1. CaMgK$_2$I$_6$ (calcium magnesium potassium iodide) (Pm, No. 6): r2SCAN+rVV10 d$_{avg}$ (K site to first-shell neighbours) 3.638 Å
2. ordered KNa$_{0.5}$Li$_{0.5}$ZnO$_2$ (Cm, No. 8): r2SCAN meta-GGA d$_{avg}$ (K site to first-shell neighbours) 3.008 Å
3. GaK$_3$O$_8$P$_2$ (C2/m, No. 12): r2SCAN meta-GGA d$_{avg}$ (K site to first-shell neighbours) 2.771 Å